Ca2YIrO6 in P2_1/c, #14, (10-1) surface plane, outermost layer O, subsurface O, O and Ca by r2SCAN => work function 4.5 eV
TlErS2 in R-3m, (10-14) surface, ending in S over TlEr, from the bulk band edges by r2SCAN+rVV10 (remark: 4f levels left out) => electron affinity 2.8 eV